Calculated properties

| compound | space group | system | theory | ΔE<sub>sub</sub> [eV] |
|---|---|---|---|---|
| Bi<sub>3</sub>Sr<sub>2</sub> | C2/m | Ge substituting for Bi (9-fold site), 1 in every 15 substituted | r2SCAN | 0.7 |